compound, theory, remark, "formation energy (reference species: CH4(g), H2(g)) [eV]"
CH2CCHC adsorbed on the Ir (111) facet, RPBE//rev-vdW-DF2, the same calculation in rev-vdW-DF2 missed its lab check, 5.06